First-principles data

r²SCAN with a full core hole predicts that an O atom (of a hydroxyl; neighbours Ga at 2.01 Å (which has 5 O), Zn at 2.01 Å (4 O), Zn at 2.10 Å (5 O); H at 0.971 Å; 0.97 Å from the defect) at interstitial H (charge +1; as a hydroxyl; nearest metals Ga at 2.4 Å, Zn at 2.4 Å, Zn at 2.5 Å, Zn at 2.8 Å and Ga at 2.9 Å) in a-InGaZnO4 (convolved with a 1 eV broadening function, energies calibrated on the observed peak of ZnO) (remark: such values missed their lab check; a learned potential made the glass) has an onset of the O K-edge absorption (where the cross-section reaches 0.25 Mb) of 534.10 eV, a centroid of the O K-edge absorption (over 528 to 548 eV) of 539.57 eV and a peak energy of the O K-edge absorption (the only peak) of 536.5 eV.